Calculated properties

With r2SCAN+rVV10, we obtain for Rb$_{2}$PbMgBr$_{6}$ [C2/m] a mass density of 4.54 g/cc, an energy above the convex hull of competing phases of 23 meV per atom and a cohesion energy of 3.16 eV atom⁻¹.
Calculations on TiBr$_{2}$ [P$\bar{3}$m1] with r2SCAN+U+rVV10 yield a mass density of 4.23 g/cc and an energy above the convex hull of competing phases of -86 meV per atom. In the lab, it shows a density of 4.66 g/cm³ (CdI2 type, X-ray diffraction).
With r2SCAN, we obtain for MoB$_{2}$ [P6$_{3}$/mmc] a mass density of 6.84 g/cc, an energy above the convex hull of competing phases of 105 meV per atom, a cohesion energy of 6.35 eV atom⁻¹ and a D(E$_{F}$) of 0.17 per eV per atom. As measured, MoB2 (AlB2 type, P6/mmm) has a density of 7780 kg/m³. As measured, MoB2 (phase not stated) has a cohesive energy of 446.1 kcal/mol (derived from the formation enthalpy).
With r2SCAN, we obtain for MnPtGe$_{2}$O$_{6}$ [Cmmm] a mass density of 7.80 g/cc, an energy above the convex hull of competing phases of 185 meV per atom, a cohesion energy of 4.88 eV atom⁻¹ and a D(E$_{F}$) of 0.06 per eV per atom.
Calculations on Tl$_{2}$CO$_{3}$ [Cmc2$_{1}$] with r2SCAN yield a mass density of 7.18 g/cc, an energy above the convex hull of competing phases of 48 meV per atom and a cohesion energy of 4.56 eV atom⁻¹. When Tl2CO3 (monoclinic, C2/m) is measured, the density is 7.11 g/cm³ (298 K).
With r2SCAN, we obtain for CsPbBr$_{3}$ [Cmcm] a mass density of 4.96 g/cc, an energy above the convex hull of competing phases of 8 meV per atom and a cohesion energy of 2.99 eV atom⁻¹. Measurements on CsPbBr3 (orthorhombic, Pnma) find a density of 4.86 g/cm³.
With r2SCAN+rVV10, we obtain for SrCa$_{2}$ThS$_{4}$ [P6$_{3}$/mmc] a mass density of 4.58 g/cc, an energy above the convex hull of competing phases of 54 meV per atom and a cohesion energy of 5.46 eV atom⁻¹.
Calculations on CsAu$_{5}$Se$_{3}$ [Ibam] with PBE yield a mass density of 7.87 g/cc, an energy above the convex hull of competing phases of 64 meV per atom and a cohesion energy of 2.94 eV atom⁻¹.
With PBE, we obtain for KMgP [P4/nmm] a mass density of 2.06 g/cc, an energy above the convex hull of competing phases of -150 meV per atom and a cohesion energy of 2.62 eV atom⁻¹.
With PBE, we obtain for α-MoSi2 [I4/mmm] a mass density of 6.20 g/cc, a cohesion energy of 5.64 eV atom⁻¹ and a D(E$_{F}$) of 0.08 per eV per atom. As measured, MoSi2 (I4/mmm) has a density of 6.31 g/cm³ (given as specific gravity).
Calculations on ErNbO4 [C2/c] with HSE06 yield a mass density of 7.50 g/cc and an energy above the convex hull of competing phases of -97 meV per atom.
Calculations on Rb$_{2}$PdBr$_{3}$F [Amm2] with r2SCAN+rVV10 yield a mass density of 4.26 g/cc, an energy above the convex hull of competing phases of 11 meV per atom and a cohesion energy of 3.23 eV atom⁻¹.